{"formula": "crystalline InAlP2 (P-4m2) with 6.8×10²⁰ cm⁻³ of Sn impurities at 6.25% In-site occupancy", "case": "ordered alloy, periodic array of neutral dopants, at the undoped r2SCAN lattice, no spin-orbit coupling", "xc": "HSE06 on r²SCAN geometries", "remark": "not checked against measurements; unreliable, as the coarse k-mesh may polarize the carriers falsely; its carriers are neither clearly free nor bound", "exchange splitting of the valence band maximum (minority minus majority spin) [eV]": 0.015, "conduction band edge spin splitting (minority minus majority) [eV]": 0.029}
{"formula": "γ-InSe (R3m) with Br on 6.25% of the Se sites (1.1×10²¹ cm⁻³)", "case": "bulk layered crystal, periodic array of neutral dopants, site beside 3 In (in its layer's upper half, along z), at the undoped r2SCAN+rVV10 lattice, site symmetry 3m, no spin-orbit coupling", "xc": "HSE06 on r²SCAN+rVV10 geometries", "remark": "not checked against measurements; another form is close in energy, and other methods may prefer it; unreliable, as the coarse k-mesh may polarize the carriers falsely; its carriers are neither clearly free nor bound", "exchange splitting of the valence band maximum (minority minus majority spin) [eV]": 0.025}